Computed values

- SnO, doped with 10^19.63 cm⁻³ Na, grown at 700 °C with anion share 1: our DFT code (r²SCAN) (remark: in holes, at the solubility limit) log₁₀(doping limit/cm⁻³) 20.15
- GaN containing zinc as an impurity: VASP (HSE06 on PBE+U geometries) E_b (hole capture) 0.101 eV
- WRe2Os2 (R-3m): r2SCAN volume per atom 14.7 A^3/atom
- NiTaNbSe6 (R3m): r²SCAN+rVV10 (remark: the magnetic order is undecided) magnetic moment 0.07 Bohr magnetons per atom
- Rb2CdSiO4 (C2221): r2SCAN volume per atom 17.3 A^3/atom
- CsCeO2F (P4/mmm): HSE06 calculated band gap 3.59 eV
- TlF (P4/nmm): r²SCAN+rVV10 magnetic moment 0.00 Bohr magnetons per atom
- Ge_(1−x)Si_x (x = 25%) doped with 10^19.45 cm⁻³ Ga and grown at 900 °C: VASP (PBEsol with hybrid band edges) log10 of the hole concentration in cm⁻³ 19.45, acceptor energy level 0.0169 eV, μ − μ_sat -0.567 eV
- SmTc2B2 (Fddd): r2SCAN (remark: 4f moments left out) magnetic moment 0.20 Bohr magnetons per atom
- NaBiNi2O6 (P312), neutral O vacancy, O-rich: r2SCAN E_f 1.71 eV
- Al2TeSe2 (Cc): HSE06+D3 calculated minimum direct energy gap 1.80 eV, mass density 4.43 g/cc, E_hull (compound itself excluded from the hull) 37 meV per atom
- Nd2AuSi3 (Imm2), (100) surface plane: r2SCAN surface energy per unit area 1.22 J m⁻²